Calculated properties

r2SCAN ΔSCF on r2SCAN+rVV10 geometries run on hydroxylated monoclinic HfO2(-111), with 2.3 terminal OH and 2.3 bridging OH per nm², O atom (bonded to C, and to Hf of the surface; one of 2 alike) of intact adsorbed tricarbonyl(2,3-dimethylbutadiene)ruthenium, coverage 0.76 per nm² (remark: not checked against measurements) finished: core-level O 1s binding-energy shift (relative to O bonded to C in gaseous Ru(dmbd)(CO)3) = 0.02 eV, initial-state part of the O 1s shift (relative to O bonded to C in gaseous Ru(dmbd)(CO)3) = 1.07 eV, final-state (screening) part of the O 1s shift (relative to O bonded to C in gaseous Ru(dmbd)(CO)3) = -1.05 eV